Simulation summary

With RPBE, we obtain for the bcc-Mo Σ11[11̄0](332) STGB with H impurities (1.07 solute atoms per nm²) (remark: the same calculation in r2SCAN missed its lab check) a minimum segregation energy over all sites, relative to the most stable bulk Mo site (negative if bound) of -0.77 eV.